{"compound": "Rb3Y2CrSe6", "space_group": "#12", "method": "r2SCAN+rVV10", "mean Bader atomic volume of rubidium [Å³]": 27.6, "mean Bader atomic volume of yttrium [Å³]": 15.2, "mean Bader atomic volume of chromium [Å³]": 11.6, "mean Bader atomic volume of selenium [Å³]": 35.8}
{"compound": "MgAl2GeO6", "space_group": "#15", "method": "r2SCAN meta-GGA", "mean Bader atomic volume of magnesium [Å³]": 5.3, "mean Bader atomic volume of aluminum [Å³]": 3.3, "mean Bader atomic volume of germanium [Å³]": 8.1, "mean Bader atomic volume of oxygen [Å³]": 15.3}
{"compound": "La3Rh2Ga9", "space_group": "#71", "method": "r2SCAN meta-GGA", "mean Bader atomic volume of lanthanum [Å³]": 21.4, "mean Bader atomic volume of rhodium [Å³]": 20.4, "mean Bader atomic volume of gallium [Å³]": 18.3}
{"compound": "YScPdAu", "space_group": "#216", "method": "r2SCAN meta-GGA", "mean Bader atomic volume of yttrium [Å³]": 14.7, "mean Bader atomic volume of scandium [Å³]": 11.8, "mean Bader atomic volume of palladium [Å³]": 26.4, "mean Bader atomic volume of gold [Å³]": 29.1}
{"compound": "Ca6Co2Sn7", "space_group": "#12", "method": "r2SCAN meta-GGA", "mean Bader atomic volume of calcium [Å³]": 15.5, "mean Bader atomic volume of cobalt [Å³]": 18.0, "mean Bader atomic volume of tin [Å³]": 38.6}
{"compound": "CoIrCuSi", "space_group": "F-43m", "method": "r2SCAN meta-GGA", "mean Bader atomic volume of cobalt [Å³]": 10.4, "mean Bader atomic volume of iridium [Å³]": 18.2, "mean Bader atomic volume of copper [Å³]": 9.5, "mean Bader atomic volume of silicon [Å³]": 9.7}
{"compound": "LiLaTe", "space_group": "P-6m2", "method": "r2SCAN+rVV10", "mean Bader atomic volume of lithium [Å³]": 3.6, "mean Bader atomic volume of lanthanum [Å³]": 30.9, "mean Bader atomic volume of tellurium [Å³]": 41.6}
{"compound": "K3Tm3ZrS8", "space_group": "#166", "method": "r2SCAN+rVV10", "mean Bader atomic volume of potassium [Å³]": 21.0, "mean Bader atomic volume of thulium [Å³]": 14.3, "mean Bader atomic volume of zirconium [Å³]": 12.6, "mean Bader atomic volume of sulfur [Å³]": 32.3}